optPBE-vdW run on AlInCu2Te4(1 0 0) surface (I-42m), 9.1 Å thin film finished: ionization potential (IP) = 4.8 eV
GGA-PBEsol run on HfPt2 (I4/mmm) (remark: without LO-TO splitting) finished: top zone-centre optical mode = 153 1/cm